Simulation summary

HgMg2As2 (I4_1/acd) by r2SCAN → volume per atom 24.7 Å3/atom
Cu2BeSiSe4 (I-42m) by r2SCAN → volume per atom 19.7 Å3/atom